{"formula": "AlGa3In4Sb8", "sg": "P-4m2", "xc": "HSE", "theoretical smallest direct gap [eV]": 0.541}
{"formula": "CaN2Cl2", "sg": "C2/m", "case": "+2.4% biaxial strain in the (001) plane, other dimensions held", "xc": "GW (G0W0@PBEsol)", "theoretical smallest direct gap [eV]": 9.405}
{"formula": "GaHgBr4", "sg": "P-1", "case": "at 3 GPa", "xc": "evGW0@PBEsol", "theoretical smallest direct gap [eV]": 4.126}
{"formula": "YLaCN2O2", "sg": "P3m1", "case": "at 15 GPa", "xc": "r²SCAN", "theoretical smallest direct gap [eV]": 4.487}